With r2SCAN, we obtain for CeZr2N4 (No. 12) a shear modulus of 100 GPa and a Young's modulus of 256 GPa.
With r2SCAN, we obtain for Mg3In28CrN32 (No. 156) a shear modulus of 55 GPa and a Young's modulus of 146 GPa.
Calculations on CoIrP (No. 216) with r2SCAN yield a shear modulus of 103 GPa and a Young's modulus of 274 GPa.
With r2SCAN, we obtain for Zr3CdB4 (No. 187) a shear modulus of 65 GPa and a Young's modulus of 172 GPa.
With r2SCAN, we obtain for SrRu2O8 (I-4) a shear modulus of 13 GPa and a Young's modulus of 33 GPa.
Calculations on PdTl2 (No. 140) with PBEsol yield a shear modulus of 22 GPa and a Young's modulus of 60 GPa.
Calculations on LiLa2BiO6 (No. 14) with r2SCAN yield a shear modulus of 45.3 GPa and a Young's modulus of 117 GPa.
With r2SCAN, we obtain for Zr3P2S2 (No. 65) a shear modulus of 64 GPa and a Young's modulus of 159 GPa.
With r2SCAN, we obtain for ScTiFe4Ge2 (P4/mmm) a shear modulus of 42 GPa and a Young's modulus of 113 GPa.
Calculations on Li5Ag3Sn4O12 (No. 12) with r2SCAN+rVV10 yield a shear modulus of 36 GPa and a Young's modulus of 97 GPa.
Calculations on BaTiN2 (No. 61) with r2SCAN+rVV10 yield a shear modulus of 44 GPa and a Young's modulus of 114 GPa.
With r2SCAN+rVV10, we obtain for CaYGaGeO6 (No. 6) a shear modulus of 102 GPa and a Young's modulus of 261 GPa.
Calculations on CsRu2O6 (No. 227) with r2SCAN yield a shear modulus of 85 GPa and a Young's modulus of 210 GPa.
With r2SCAN, we obtain for Y2CSe (No. 194) a shear modulus of 73 GPa and a Young's modulus of 177 GPa.
Calculations on Ti4RuO2 (I4/mmm) with r2SCAN yield a shear modulus of 127 GPa and a Young's modulus of 316 GPa.
Calculations on La16Ga8AsN23 (P2) with r2SCAN+rVV10 yield a shear modulus of 54 GPa and a Young's modulus of 142 GPa.
Calculations on Ca4PoSe3 (No. 166) with r2SCAN yield a shear modulus of 32 GPa and a Young's modulus of 78 GPa.
With r2SCAN+rVV10, we obtain for EuMg3(BF4)8 (No. 12) a shear modulus of 13 GPa and a Young's modulus of 31 GPa.
With r2SCAN, we obtain for GaAl3O6 (R3) a shear modulus of 146 GPa and a Young's modulus of 367 GPa.
With r2SCAN, we obtain for Mn4ScN5 (No. 87) a shear modulus of 120 GPa and a Young's modulus of 300 GPa.
Calculations on Au3Ti6N4 (No. 162) with r2SCAN yield a shear modulus of 74 GPa and a Young's modulus of 198 GPa.
Calculations on BaGdNi4Si4 (No. 123) with r2SCAN yield a shear modulus of 48 GPa and a Young's modulus of 122 GPa.
With r2SCAN, we obtain for FeNi8Ga3 (No. 123) a shear modulus of 85 GPa and a Young's modulus of 223 GPa.
Calculations on Ti12NiAl6Si17 (No. 38) with PBEsol yield a shear modulus of 100 GPa and a Young's modulus of 241 GPa.